DFT results

1. Si₃GeSn₂ (space group Imm2), (001)-plane biaxial strain: +2%: DFT-LDA (remark: doubtful) density of states N(E) averaged over approximately EF ± 0.2 eV 0.046 states/eV per atom
2. niobium tungsten nickel silicide Nb₃WNi₄Si₄ (space group Pm), (001)-plane biaxial strain: -1.6%: PET-MAD-S 1.6 (machine-learned potential) strain energy Es 7.730 meV per atom, direction-averaged in-plane stress σip (positive for tension) -6.043 GPa